{"compound": "ordered Mg0.5Zn0.5Pd", "space_group": "P4/mmm", "system": "neutral Pd-on-Zn antisite, supercell of 32 atoms", "method": "r2SCAN", "average nearest-neighbor outward relaxation at the defect site [Å]": 0.023, "maximum change in position of a host atom [Å]": 0.082}